Computed values

A (110) slab of ordered LaAs₀.₅Sb₀.₅ (P4/mmm, #123) (d_slab = 18.9 Å) was studied in DFT-HSE06 (remark: doubtful: it includes the strain energy of another functional's geometry), where its surface energy σ equals 0.5 J m-2.

Ge substituting for Al in MnCo3Al2 (P4/mmm) (1 in 8) was studied in DFT-PBEsol, where its DOS within ~0.4 eV of E_F equals 0.601 states/eV per atom, its spin polarization around the Fermi energy equals 58.08 %, its net spin magnetic moment per cell equals 17.81 μB and its largest local magnetic moment (spin contribution) equals 2.708 μB.

Within optB88-vdW, Sn(Al) in Y₃AlN (Pm3̄m, #221) (1 out of 8) (remark: doubtful: it includes the strain energy of another functional's geometry) is found to have a substitution energy of -0.6 eV.

Within DFT-HSE06, Hf3TiN (Pm-3m) is found to have a ν_H of 0.242, a longitudinal wave speed c_L in a polycrystal of 5.059 km/s, a v_t (polycrystal) of 2.952 km/s and a Debye temperature derived from elastic moduli of 374.7 K.